First-principles data

formula & symmetry & functional & E$_{form}$ [eV/atom] & measured \\
\hline
TaAgK$_2$Se$_4$ & Fddd & r2SCAN meta-GGA & -1.09 & - \\
alpha-divanadium pentoxide & - & DFT (PBEsol) & -2.32 & formation enthalpy = -373 kcal/mol (298 K) \\